Simulation summary

crystal & symmetry & system & expt. & functional & result \\
\hline
cubic ZrO2 & Fm-3m & - & ZrO2 (monoclinic, P21/c): formation enthalpy = -1100 kJ/mol, or -3.8 eV/atom (298 K) & r²SCAN & ΔH$_{f}$ -3.8 eV atom⁻¹ \\
rock-salt rubidium bromide & - & -1.5% (110) biaxial strain & - & PBEsol & reciprocal of the direction-averaged inverse hole effective mass 1.315 mₑ; ΔE vs. the undeformed cell 2.230 meV atom⁻¹; average in-plane stress (σ$_{xx}$ + σ$_{yy}$)/2 (tensile > 0) -0.399 GPa \\